Computed values

We ran r²SCAN on LaRu₂Al₂B (#123) and found that its g(EF) is 0.32 per eV per atom.